According to DFT-r2SCAN, PbHfO3 (Pbam) has a mean on-site interatomic force constant (IFC) for Pb of 92 N/m, a mean on-site interatomic force constant (IFC) for Hf of 337 N/m and a mean on-site interatomic force constant (IFC) for O of 165 N/m.
At the DFT-r2SCAN level, LaSb3O9 (Cmcm) (at 600 K) shows a phonon frequency at which cumulative κ_lat reaches 50% of the total of 71 cm^-1 and a phonon frequency at which cumulative κ_lat reaches 90% of the total of 250 cm^-1.
Measurements on AlPO4 (P3121) find a piezoelectric coefficient e14 of 0.12 C/m² (berlinite, single crystal). At the DFT-r2SCAN level, berlinite (AlPO4) (remark: signs depend on the cell's orientation) shows an e11 of 0.16 C m⁻² and an e14 of 0.03 C m⁻².
At the DFT-r2SCAN level, ZnBeSe2 (I-42d) (at 600 K) shows a frequency at 50% cumulative lattice thermal conductivity for 100 nm grains of 65 cm^-1 and a frequency at 90% cumulative lattice thermal conductivity for 100 nm grains of 167 cm^-1.
According to HSE06 + spin-orbit coupling, electrons in ordered Ga0.75Al0.25P (P-43m, cubic) has a Seebeck coefficient S at T = 600 K and doping concentration 1e+18 cm⁻³ of -606 uV/K, a Seebeck coefficient S at T = 600 K and doping concentration 1e+19 cm⁻³ of -408 uV/K, a Seebeck coefficient S at T = 600 K and doping concentration 1e+20 cm⁻³ of -218 uV/K and a Seebeck coefficient S at T = 600 K and doping concentration 1e+21 cm⁻³ of -86 uV/K.
According to DFT-r2SCAN, MgZn2N2 (P-3m1, trigonal) has an energy above the convex hull of 30 meV/atom, a cohesive energy E_c of 3.17 eV per atom and a mass per unit volume of 5.60 g/cc.
At the r2SCAN and r2SCAN+rVV10 level, hexagonal BaBr2 (remark: signs depend on the cell's orientation) shows an ionic contribution to the Pockels coefficient r11 of 0.16 pm/V.
At the DFT-r2SCAN level, Sc5Si3 (P6_3/mcm, hexagonal) shows a mean on-site interatomic force constant (IFC) for Sc of 115 N/m and a mean on-site interatomic force constant (IFC) for Si of 119 N/m.
At the DFT-r2SCAN level, Zr6Pd7Al16 (Fm-3m, cubic) shows a ρ(300 K) of 49.0 μΩ·cm.
According to HSE06 + spin-orbit coupling, holes in CaAl2O4 (P63) has a Seebeck coefficient S at T = 600 K and doping concentration 1e+18 cm⁻³ of 730 uV/K, a Seebeck coefficient S at T = 600 K and doping concentration 1e+19 cm⁻³ of 532 uV/K, a Seebeck coefficient S at T = 600 K and doping concentration 1e+20 cm⁻³ of 334 uV/K and a Seebeck coefficient S at T = 600 K and doping concentration 1e+21 cm⁻³ of 145 uV/K.
According to r2SCAN+U, CoSbAsO6 (P-31c) has an O c-axis RMS displacement at 298 K of 0.074 Å and a 298 K rms displacement ⟨u_⊥c²⟩^(1/2) of oxygen atoms of 0.069 Å.
According to DFT-r2SCAN, Gd3YO6 (R-3, rhombohedral) (for T = 300 K) has a frequency at 50% cumulative lattice thermal conductivity for 100 nm grains of 70 cm^-1 and a frequency at 90% cumulative lattice thermal conductivity for 100 nm grains of 149 cm^-1.